{"formula": "zinc blende Al0.67Sc0.33N with Ca on 8.33% of the cation sites and Ti on 8.33% of the cation sites", "case": "stress-free, one quasi-random Al24Sc16Ti4Ca4N48 cell", "xc": "r²SCAN", "remark": "not checked against measurements", "a-axis lattice parameter [angstrom]": 4.626}
{"formula": "ruthenium aluminide (RuAl)", "sg": "Pm3̄m", "case": "calcium diffusion via vacancies, replacing ruthenium, with a ruthenium-site vacancy as its partner", "xc": "r²SCAN", "remark": "not checked against measurements; an upper bound; activation energies built on it missed their lab check", "3D migration barrier [eV]": 2.28, "highest transition-state energy among the impurity hops, referenced to the ground-state impurity–vacancy complex [eV]": 0.88}
{"formula": "non-crystalline In-Ga oxide of metal composition In:Ga = 1:2", "case": "O atom (bonded to 1 In and 2 Ga; 2.61 Å from the defect) at interstitial H (charge +1; as a hydroxyl; nearest metals Ga at 2.3 Å, In at 2.6 Å, In at 2.6 Å, Ga at 2.7 Å and Ga at 2.7 Å)", "xc": "HSE06 on r²SCAN geometries", "remark": "such values missed their lab check; a learned potential made the glass; the sign means little, as η is near 1", "¹⁷O quadrupolar coupling constant C_Q [MHz]": -5.18}
{"formula": "amorphous HfO2 with 6.7 OH per nm²", "case": "C atom (in C12H33HfN4; bonded to 3 H and N; one of 4 alike) of reacted Hf(NEtMe)4 (turned into C12H33HfN4 (with H from the slab, on O)), coverage 0.42 per nm²", "xc": "r²SCAN+rVV10", "remark": "one small patch, and a learned potential made the glass; other products may be lower", "d_min(C–H) [angstrom]": 1.09, "largest bond length d(C–H) [angstrom]": 1.10, "internuclear distance of the carbon-nitrogen bond [angstrom]": 1.44, "Δz above the uppermost heavy atom of the adsorbate-free surface [angstrom]": 1.2}
{"formula": "bare hexagonal La2O3(0001)", "case": "ordered monolayer of the sulfonic acid C6H6O3S (R-SO3H → RSO3* + H*, R = phenyl, H* on a surface anion), 2.99 molecules per nm², 2 per cell", "xc": "rev-vdW-DF2", "remark": "includes a rearrangement of the surface", "mean number of surface anchoring bonds [per molecule]": 4.5, "bond length ⟨r(O_mol–La_surf)⟩ [angstrom]": 2.81}
{"formula": "hydroxylated β-Ga2O3(010), with 5.8 terminal OH and 5.8 bridging OH per nm²", "case": "Cl atom (in Cl3Zr; bonded to Zr; accepting an H bond from O) of the adsorbed product of the step O-H* + ZrCl4 → O-ZrCl3* + HCl, coverage 0.73 per nm²", "xc": "PBEsol ΔSCF on r²SCAN+rVV10 geometries", "remark": "not checked against measurements; the product may have lower forms", "ΔBE(Cl 2p3/2) vs. Cl bonded to Zr in ZrCl₄(g) [eV]": -2.17}
{"formula": "Rh", "sg": "Fm-3m", "case": "in uniaxial strain normal to (110), lateral lattice held", "xc": "r²SCAN", "remark": "run without spin, though a magnetic state lies lower at the highest stress", "d(Rh–Rh) (most elongated Rh–Rh bond, tensile strain ε = 0%) [angstrom]": 2.687, "d(Rh–Rh) (most elongated Rh–Rh bond, tensile strain ε = 1.2%) [angstrom]": 2.719, "d(Rh–Rh) (most elongated Rh–Rh bond, tensile strain ε = 3%) [angstrom]": 2.768, "d(Rh–Rh) (most elongated Rh–Rh bond, tensile strain ε = 6%) [angstrom]": 2.848, "d(Rh–Rh) (most elongated Rh–Rh bond, tensile strain ε = 9%) [angstrom]": 2.929}
{"formula": "wet-etch reaction in which aqueous OH⁻ breaks the Si-Si bond of silicon modeled as a SiF₃-SiH₂F cluster", "case": "plus 3 explicit H2O, etchant conc. 1 M, proceeding associatively on a path other than the lowest found", "xc": "DLPNO-CCSD(T)/CBS//B3LYP-D4 plus ωB97M-V/SMD solvation", "remark": "this method missed its lab check; rough, as a constrained structure stands in for a saddle", "free energy of activation ΔG_act (25 °C, max. rise from reactants or any prior minimum) [kJ mol⁻¹]": 78.2}
{"formula": "interfacial Ar at coincident Mo(001)/TiN(001)", "case": "solute coverage 1 atom per 0.79 nm², 8:9 coincidence cell, 45° rotation, TiN strained -0.7% and -0.7%", "xc": "RPBE", "remark": "the same calculation in r2SCAN missed its lab check; an idealized interface, with no sites tried inside the TiN; a lower, rearranged form isn't counted", "effect of solute on work of separation, per solute atom, Rice-Wang (positive = cohesion-enhancing, negative = embrittling), TiN-side fracture surface carrying the solute [eV]": -4.71}
{"formula": "amorphous indium gallium zinc oxide with an atomic ratio of In:Ga:Zn = 1:3:6", "case": "O atom (bonded to 1 Ga and 3 Zn; 2.92 Å from the defect) at an O vacancy holding two H (charge +2; as one H on metal and a hydroxyl; the missing O was bonded to 2 Ga and 1 Zn; nearest metals Ga at 1.8 Å, Ga at 1.9 Å, Zn at 2.6 Å, Zn at 3.2 Å and Ga at 3.4 Å)", "xc": "r²SCAN", "remark": "such values missed their lab check; a learned potential made the glass", "¹⁷O quadrupolar coupling constant C_Q [MHz]": -3.65, "asymmetry parameter of the nuclear quadrupole interaction": 0.89}
{"formula": "single interstitial Sn atom in a-In₂O₃", "case": "charge state +4, averaged over the lowest-energy site in each cell", "xc": "r²SCAN", "remark": "this method missed its lab check; a learned potential made the glass", "nearest-neighbour distance from Sn [angstrom]": 2.01}
{"formula": "non-crystalline In-Zn oxide of metal composition In:Zn = 5:1", "case": "O atom (bonded to 3 In at 2.07 to 2.22 Å), undefected host, quenched structure no. 4", "xc": "r²SCAN", "remark": "such values missed their lab check; a learned potential made the glass", "¹⁷O quadrupolar coupling constant C_Q [MHz]": 5.54, "asymmetry parameter of the nuclear quadrupole interaction": 0.45}